Calculated properties

Task: estimate the vdW-DF-cx result for Zr4Se2Te3S3 [Cm] (remark: doubtful: it includes the strain energy of another functional's geometry).
Answer: Zr2SeTe3–Zr2SeS3 mixing energy (Pm endmembers as reference) 17.55 meV/atom